{"compound": "CaF2", "space_group": "Fm-3m", "system": "Na on Ca's site", "method": "DD-RSH-CAM", "remark": "a lower state may be missing; this method missed its lab check on levels", "zero phonon line (electron capture at charge 0) [eV]": 9.47, "relaxation energy (electron capture at charge 0) [eV]": 3.92, "mean phonon energy (electron capture at charge 0) [meV]": 60, "lower bound on the Huang Rhys factor (electron capture at charge 0)": 65.7, "classical barrier to nonradiative capture (electron capture at charge 0) [eV]": 1.96, "emission peak if radiative (electron capture at charge 0) [eV]": 5.55}
{"compound": "amorphous InGaZnO4 generated with a cooling rate of 270 K/ps", "system": "O atom (neighbours In at 2.09 Å (which has 3 O), In at 2.20 Å (5 O), In at 2.30 Å (6 O); 3.23 Å from the defect) at an O vacancy (charge 0; the missing O was bonded to 3 In and 1 Ga; nearest metals In at 1.5 Å, In at 2.1 Å, In at 2.4 Å, Ga at 2.8 Å and In at 3.7 Å)", "method": "LAK ΔSCF on r2SCAN geometries", "remark": "not checked against measurements; a learned potential made the glass", "core-level O 1s binding-energy shift (relative to its element's mean in the defect-free film) [eV]": -0.84}
{"compound": "acetic acid adsorbed on Si(100)-(2×1), with one NH2 and one H on each dimer, and every NH2 on the same side of the row", "system": "molecularly adsorbed at 0.85 per nm²", "method": "ωB97M-V//r2SCAN+rVV10", "remark": "not checked against measurements; at best metastable, as a reacted form is lower in r2SCAN+rVV10", "adsorption energy (negative if bound) [eV]": -0.71}
{"compound": "B2H6/m-HfO2(-111) (clean surface)", "system": "coverage 0.76 per nm², reacted: 1 of its B on 1 O, 3 of its H on 1 Hf, 1 of its B on 1 Hf, rearranged, and in the adsorbate 1 B-H bond opened", "method": "HSE06-D3//r2SCAN+rVV10", "remark": "not checked against measurements; other products may be lower", "reactive adsorption energy from the gas (negative if exothermic) [eV]": -1.92}